Simulation summary

InSb2Te4 (space group C2/m) was studied in r²SCAN+D3(BJ), where its density of states within about 0.4 eV of the Fermi level equals 0.363 states/eV per atom.

Within BEEF-vdW, AsGa4In4N7 (space group Pm) is found to have a density of states within about 0.4 eV of the Fermi level of 0.061 states/eV per atom.